DFT results

Zr3Ti2Si3 (P63/mcm), (0001) surface by PBEsol → surface energy γ 2.23 J m⁻²
Hf5Te (C2/m), (201) surface by r²SCAN → surface energy γ 1.42 J m⁻²
monoclinic Cu2HgSnTe2Se2(111) surface (C2) by r²SCAN → surface energy γ 0.34 J m⁻²
corundum-type Ti2O3(11-20) surface by r²SCAN → surface energy γ 1.44 J m⁻²
Mn8Si (Fmm2), (010) surface by r²SCAN → surface energy γ 1.54 J m⁻²
trigonal SrMg2Sb2(10-12) surface (P-3m1) by r²SCAN+rVV10 → surface energy γ 0.73 J m⁻²
L12 ScIn3(111) surface by r²SCAN → surface energy γ 0.58 J m⁻²
Ag2InGaTe4 (I-4), (110) surface by r²SCAN+rVV10 → surface energy γ 0.62 J m⁻²
AgCu2PSe4 (I-42m), (001) surface by r²SCAN → surface energy γ 0.30 J m⁻²
cubic Pd3S4(210) surface (Fd-3m) by r²SCAN → surface energy γ 0.76 J m⁻²
tetragonal Ga3Tc(NO2)4(NO3)16(121) surface (I-4) by r²SCAN+rVV10 (remark: perhaps lowered by a distortion) → surface energy γ 0.25 J m⁻²
triclinic Mg2Zr5O12(01-1) surface (P-1) by r²SCAN → surface energy γ 1.06 J m⁻²
trigonal Y8BiSc18N27(11-21) surface (P-3m1) by r²SCAN → surface energy γ 2.09 J m⁻²
L12 TiPt3 (Pm-3m), (111) surface by r²SCAN → surface energy γ 1.84 J m⁻²
Hf6PtSn2 (P-62m), (21-31) surface by r²SCAN → surface energy γ 1.92 J m⁻²
cubic SrCa3O4(310) surface (Pm-3m) by r²SCAN → surface energy γ 0.97 J m⁻²